compound; symmetry; system; theory; result; experimental value
hexagonal CoKMn2O6; P6_3/mcm, #193; -; DFT (r2SCAN); calculated smallest direct band-gap energy Eg,dir 2.07 eV; -
monoclinic ordered CrAs0.5P1.5; C2/m, #12; -; DFT (r2SCAN); calculated smallest direct band-gap energy Eg,dir 0.38 eV; -
monoclinic AlF7KLa; P2_1/c, #14; NSP calculation; r2SCANh; "calculated smallest direct band-gap energy Eg,dir 8.88 eV; mass density 4.09 g/cc"; -
monoclinic Cu3S3Sc; C2/m, #12; -; hybrid DFT (HSE06); calculated smallest direct band-gap energy Eg,dir 1.53 eV; Cu3S3Sc (trigonal, P-3): band gap 1.86 eV (thermal gap from conductivity)
monoclinic MgO6S2; P2_1/c, #14; -; hybrid DFT (HSE06); calculated smallest direct band-gap energy Eg,dir 7.42 eV; -
monoclinic BaO8P2Zn2; C2, #5; NSP calculation; DFT (r2SCAN); calculated smallest direct band-gap energy Eg,dir 4.66 eV; -
MnSbO4; I41/a; -; HSE06+D3; "calculated smallest direct band-gap energy Eg,dir 2.67 eV; mass density 6.07 g/cc"; -
hexagonal Be3O4Sr; P-62c, #190; -; DFT (r2SCAN); calculated smallest direct band-gap energy Eg,dir 4.65 eV; -
beta-quartz-type beryllium fluoride; -; -; hybrid DFT (HSE06); calculated smallest direct band-gap energy Eg,dir 10.50 eV; -
monoclinic Hf7O20Sn3; Pc, #7; -; r2SCANh; "calculated smallest direct band-gap energy Eg,dir 3.42 eV; mass density 9.20 g/cc; energy relative to the most stable decomposition products 30 meV per atom"; -
hexagonal LiS2Ta; P-6m2, #187; -; hybrid DFT (HSE06); calculated smallest direct band-gap energy Eg,dir 1.63 eV; -
LuHfO2N; P21/m; -; hybrid DFT (HSE06); "calculated smallest direct band-gap energy Eg,dir 4.58 eV; mass density 10.46 g/cc"; -